{"formula": "a-InGaZnO4 at a low density of 5.24 g/cm³", "case": "O atom (bonded to 2 In and 2 Zn; to 2 In and 1 Zn without the defect; 3.51 Å from the defect) at an O vacancy holding one H (charge +1; as H on metal; the missing O was bonded to 1 In, 1 Ga and 1 Zn; nearest metals Ga at 1.5 Å, Zn at 2.4 Å, In at 3.3 Å, Zn at 3.4 Å and Zn at 3.4 Å)", "xc": "r²SCAN", "remark": "such values missed their lab check; a learned potential made the glass", "quadrupole coupling C_Q of ¹⁷O [MHz]": 3.79, "field-gradient asymmetry η": 0.13}
{"formula": "α-cristobalite SiO2(101) with 4.9 single silanols per nm²", "case": "S atom (in HHfI2S; bonded to H and Hf; accepting an H bond from O) of the adsorbed product of the step O-HfI3* + H2S → O-HfI2(SH)* + HI (earlier: HfI4 binds at O-H and loses I as HI), coverage 0.61 per nm²", "xc": "HSE06 ΔSCF on r²SCAN+rVV10 geometries", "remark": "not checked against measurements; the product may have lower forms", "core-level S 2p3/2 binding-energy shift (relative to S bonded to 2 H in gaseous H2S) [eV]": -2.26}